{"formula": "amorphous As8Se92", "xc": "r²SCAN", "remark": "a learned potential made the glass", "static dielectric constant": 9.15}
{"formula": "amorphous Si55Al32La13 oxynitride with 28% N", "xc": "r²SCAN", "remark": "a learned potential made the glass", "static dielectric constant": 9.68}
{"formula": "amorphous Si60H19N11C10 at 2.290 g/cm³", "xc": "r2SCAN+rVV10", "remark": "a learned potential made the glass", "Young's modulus [GPa]": 109, "mean coordination": 3.83, "mean bond length [Å]": 2.144, "formation energy [eV/atom]": -0.0126, "pressure [GPa]": 0.079}
{"formula": "amorphous 50.8Al2O3-23.8HfO2-17.5ZrO2-7.9Y2O3 (mol%)", "xc": "r²SCAN", "remark": "a learned potential made the glass", "static dielectric constant": 12.6}